1. gaseous S(OH)(OtBu), name: (tert-butoxo)(hydroxo)sulfur: binary-encounter-Bethe (BEB) theory on G0W0 levels//ωB97X-D3(BJ) (remark: not checked against measurements) energy of the electron-impact ionisation cross-section maximum 77 eV
2. elementary step Al(CH3)Cl* → AlCl* + CH3* on RuAl(110) with mixed Al/Ru termination: RPBE//rev-vdW-DF2 transition-state energy relative to the adsorbed reactant 0.21 eV
3. Sb_4 cluster on a 1T-PtSe2 monolayer, lowest form found, unreacted with the surface: r2SCAN+rVV10 in VASP (remark: this method missed its lab check) cluster binding energy per atom with respect to atoms in vacuum (> 0 if bound) 2.40 eV
4. Pca2_1 HfO2 with 12.5 cat.% La filling consecutive cation layers one by one along the a axis and compensating V_O on 3.12% of O sites, stress-free, Hf28La4O62 cell, single domain, axis 1 the long one and 3 along the polarization as counted from fluorite: DFT (PBEsol) (remark: not checked against measurements) elastic stiffness constant C44 72 GPa, elastic stiffness constant C55 69 GPa, elastic stiffness constant C66 93 GPa
5. a-InZnO (In:Zn = 5:1), O atom (bonded to 4 In; 2.43 Å from the defect) at an O vacancy (charge +2; the missing O was bonded to 4 In; nearest metals In at 2.0 Å, In at 2.5 Å, In at 2.9 Å, In at 3.0 Å and Zn at 3.2 Å): r2SCAN meta-GGA (remark: such values missed their lab check; a learned potential made the glass; includes a lasting rearrangement of the glass) nuclear quadrupole coupling constant C_Q of ¹⁷O -3.08 MHz, asymmetry parameter η of the electric field gradient tensor 0.27
6. NbAs (I41md), freestanding (100) thin film (t = 0.69 nm), 4 atomic layers, with 2.4 F atoms/nm² adsorbed in an ordered layer on the top face, 300 K, current along [001]: RPBE on rescaled r2SCAN geometries (remark: not checked against measurements; a slightly lower magnetic state may exist) ballistic conductance per unit width for a Fermi level shift of -0.2 eV 0.857 G₀/nm, ballistic conductance per unit width for a Fermi level shift of -0.1 eV 1.48 G₀/nm, ballistic conductance per unit width for a Fermi level shift of +0.1 eV 1.77 G₀/nm, ballistic conductance per unit width for a Fermi level shift of +0.2 eV 1.65 G₀/nm
7. the aqueous conversion of [WO(C6H4O2)(OH)(H2O)2] (distorted octahedral, doublet, ligand bound by 2 phenolic O) to [WO(C6H4O2)(OH)(H2O)] (trigonal bipyramidal, doublet, ligand bound by 2 phenolic O), balanced by liquid water; ligand, in any protonation state: catecholate: r2SCAN-D4/SMD//B3LYP-D4 with no outer waters (remark: not checked against measurements) standard-state Gibbs free energy change (25 °C) 3.2 kJ/mol
8. amorphous Ga-Zn oxide (Ga:Zn = 1:2), Zn atom (bonded to 4 O; to 5 O without the defect; 2.96 Å from the defect) at interstitial H (charge -1; as H on metal; nearest metals Zn at 1.7 Å, Ga at 1.7 Å, Zn at 2.7 Å, Zn at 3.0 Å and Zn at 3.1 Å): r2SCAN meta-GGA (remark: not checked against measurements; a learned potential made the glass; usually not the lowest form at this charge; without the cell's charged background, about 0.2 eV higher per unit of positive charge; with the core hole its sign may differ) initial-state Zn 1s core-level binding energy shift relative to the Zn average in the defect-free film 0.00 eV, initial-state Zn 1s core-level binding energy shift relative to the same atom in the defect-free structure 0.11 eV